DFT-PBEsol gives a neutral Ga monovacancy in silver gallium telluride (R3m, No. 160) (28-atom cell, chemical potentials of the pure elements) a formation energy of 0.78 eV.
DFT-PBEsol gives a neutral Ta monovacancy (14-fold site) in Ta4Ni3 (Cmmm, No. 65) (28-atom supercell, Ni-rich conditions) a formation energy of 1.73 eV.
r2SCAN+rVV10 gives a neutral In monovacancy in ordered In0.5Ga0.5P0.25As0.75 (Fmm2, No. 42) (32-atom cell, chemical potentials of the pure elements) (remark: doubtful: it includes the strain energy of another functional's geometry) a formation energy of 3.84 eV.
DFT (LDA) predicts that a neutral Pt vacancy in Mo5Pt4 (I4/mmm) (27-atom cell, Mo-rich) (remark: doubtful: it includes the strain energy of another functional's geometry) has a formation energy of 3.12 eV.
DFT-HSE06 gives neutral Ru on the Th site in ThRuSi3 (I4mm, No. 107) (25-atom cell, chemical potentials of the pure elements) (remark: doubtful: it includes the strain energy of another functional's geometry) a formation energy of 4.27 eV.
BEEF-vdW predicts that a neutral C interstitial in TaMo7 (P4/mmm, No. 123) (32-atom supercell, Ta-rich conditions) (remark: doubtful: it includes the strain energy of another functional's geometry) has a formation energy of 1.43 eV.
PBEsol+D3 gives a neutral H interstitial in CsClF6 (R-3, No. 148) (24-atom cell, chemical potentials of the pure elements) (remark: doubtful: it includes the strain energy of another functional's geometry) a formation energy of -1.78 eV.
DFT-r2SCAN gives a neutral P monovacancy (site 1 of 2) in ordered Sr2PCl0.5Br0.5 (P2/m, No. 10) (32-atom cell, chemical potentials of the pure elements) a formation energy of 4.30 eV.
mBEEF predicts that a neutral Rh monovacancy (11-fold site) in ZrRh3Ge2 (P6_3/mmc, No. 194) (36-atom cell, chemical potentials of the pure elements) (remark: doubtful: it includes the strain energy of another functional's geometry) has a formation energy of 2.58 eV.
AM05 predicts that a neutral B interstitial in Ta4CuTe4Se4 (I-4m2) (26-atom cell, from the pure elements) (remark: doubtful: it includes the strain energy of another functional's geometry) has a formation energy of 1.38 eV.
SevenNet-0 (machine-learned potential) predicts that a neutral Si monovacancy (next to 2 Cu and 1 Si) in Ba3Cu2Si4 (C2/m, No. 12) (27-atom cell, chemical potentials of the pure elements) has a formation energy of 1.38 eV.
DFT-HSE06 predicts that neutral Cu on the Sn site in Pd2CuSn (P4/mmm, No. 123) (32-atom cell, chemical potentials of the pure elements) (remark: doubtful: it includes the strain energy of another functional's geometry) has a formation energy of 0.59 eV.
DFT-HSE06 predicts that a neutral Cu monovacancy in La2Au3Cu (Pmm2, No. 25) (24-atom cell, chemical potentials of the pure elements) (remark: doubtful: it includes the strain energy of another functional's geometry) has a formation energy of 0.54 eV.
DFT-r2SCAN gives neutral interstitial Y in Y4Ag (I4/m, No. 87) (25-atom supercell, Ag-rich conditions) a formation energy of 2.38 eV.
rVV10 predicts that a neutral Cl monovacancy in CoCNO2H5Cl2 (C2/c, No. 15) (48-atom cell, chemical potentials of the pure elements) (remark: doubtful: the cell isn't fully relaxed) has a formation energy of 2.54 eV.
BEEF-vdW predicts that a neutral Cd monovacancy (site 4 of 4) in ordered Cd0.5Zn0.5S0.875Te0.125 (Pm, No. 6) (32-atom cell, chemical potentials of the pure elements) (remark: doubtful: it includes the strain energy of another functional's geometry) has a formation energy of 2.81 eV.
DFT-r2SCAN gives a neutral Ga monovacancy in NbPt6Ga (P4/mmm, No. 123) (32-atom cell, chemical potentials of the pure elements) a formation energy of 1.70 eV.
MACE-MPA-0 (machine-learned potential) predicts that a neutral Ga monovacancy (site 3 of 3) in In4Ga3PAs6 (P1, No. 1) (28-atom cell, chemical potentials of the pure elements) has a formation energy of 2.24 eV.
DFT-r2SCAN predicts that a neutral Cu monovacancy (next to 7 Cu, 1 Ni and 4 Pt) in Pt3NiCu4 (Amm2, No. 38) (32-atom cell, chemical potentials of the pure elements) has a formation energy of 1.33 eV.
BEEF-vdW gives a neutral S vacancy (next to 5 Ba and 1 Sn) in Ba3SnS4 (Pmm2) (32-atom cell, from the pure elements) (remark: doubtful: it includes the strain energy of another functional's geometry) a formation energy of 3.97 eV.
PET-MAD-S 1.6 (machine-learned potential) gives a neutral Ir monovacancy (site 3 of 3) in La2Ir4GaAs3 (P-4m2, No. 115) (30-atom cell, chemical potentials of the pure elements) a formation energy of 0.70 eV.
SevenNet-0 (machine-learned potential) predicts that a neutral Cu interstitial in In6NPAs4 (Pm, No. 6) (24-atom cell, chemical potentials of the pure elements) has a formation energy of 0.53 eV.
MACE-MPA-0 (machine-learned potential) gives neutral Fe on the Ge site (site 2 of 3) in MgFe6Ge6 (P6/mmm, No. 191) (39-atom cell, chemical potentials of the pure elements) a formation energy of 0.91 eV.
MS-PBEl predicts that a neutral Ag vacancy (site 1 of 2) in Ag2MnAlS4 (I-4) (32-atom cell, from the pure elements) (remark: doubtful: it includes the strain energy of another functional's geometry) has a formation energy of 0.88 eV.
BEEF-vdW predicts that a neutral Ga monovacancy (site 1 of 2) in ordered In0.5Ga0.5As (Pmm2, No. 25) (24-atom cell, chemical potentials of the pure elements) (remark: doubtful: it includes the strain energy of another functional's geometry) has a formation energy of 2.58 eV.
DFT-HSE06 gives a neutral Br monovacancy in Tl5Te2Br (I4/mcm, No. 140) (32-atom cell, chemical potentials of the pure elements) (remark: doubtful: it includes the strain energy of another functional's geometry) a formation energy of 2.57 eV.
DFT-r2SCAN gives neutral Ge on the Se site (next to 2 Ge and 1 Sn) in ordered Sn0.5Ge0.5Se (P2_1/c, No. 14) (32-atom cell, chemical potentials of the pure elements) (remark: doubtful: it includes the strain energy of another functional's geometry) a formation energy of 2.34 eV.
PBEsol+D3(BJ) predicts that a neutral Al monovacancy (site 2 of 2) in ordered In0.5Ga0.25Al0.25P (Pm, No. 6) (32-atom cell, chemical potentials of the pure elements) (remark: doubtful: it includes the strain energy of another functional's geometry) has a formation energy of 3.86 eV.
DFT-HSE06 predicts that a neutral Au-on-Sn antisite in SrAu4Sn (F-43m) (24-atom cell, from the pure elements) (remark: doubtful: it includes the strain energy of another functional's geometry) has a formation energy of 0.32 eV.
DFT-PBEsol gives a neutral Al monovacancy (site 3 of 4) in IrCu2Al9 (P4/mmm, No. 123) (48-atom cell, chemical potentials of the pure elements) a formation energy of 0.67 eV.
r2SCAN+rVV10 predicts that a neutral Ge vacancy (site 4 of 6) in SnGe6Se3Te4 (Cm) (42-atom cell, from the pure elements) (remark: doubtful: it includes the strain energy of another functional's geometry) has a formation energy of 0.58 eV.
DFT-r2SCAN predicts that a neutral O interstitial in SrAuP (I-4m2, No. 119) (30-atom cell, chemical potentials of the pure elements) has a formation energy of -2.82 eV.